With r²SCAN+rVV10, we obtain for triclinic Pb<sub>5</sub>GeO<sub>8</sub> in P-1 (under biaxial strain of +2% in the (001) plane) (remark: doubtful) a CBM effective mass of 1.40 m_0.
Calculations on monoclinic AsOFCl<sub>2</sub> in P2<sub>1</sub>/c (pressurized to 1 GPa) with r²SCAN+D3(BJ) yield a CBM effective mass of 0.85 m_0.
Calculations on orthorhombic RbPaF<sub>6</sub> in Cmme with LDA (remark: doubtful) yield a CBM effective mass of 7.48 m_0.
Calculations on orthorhombic In<sub>3</sub>Al<sub>2</sub>AsSb<sub>4</sub> in Imm2 with mTASK yield a CBM effective mass of 0.08 m_0.
Calculations on monoclinic Sc<sub>2</sub>Bi<sub>2</sub>Sb<sub>2</sub>Te<sub>9</sub> in Cm (pressurized to 1 GPa) with r²SCAN+D3(BJ) yield a CBM effective mass of 0.93 m_0.
With rev-vdW-DF2, we obtain for tetragonal PH<sub>4</sub>Br in P4/nmm a CBM effective mass of 0.45 m_0.
Calculations on orthorhombic Cs<sub>3</sub>AuGe<sub>4</sub> in Pmmn with PBEsol yield a CBM effective mass of 0.91 m_0.
Calculations on Mg2CdZnS4 in P3m1 (+1.2% biaxial strain in the (0001) plane) with TASK yield a CBM effective mass of 0.32 m_0.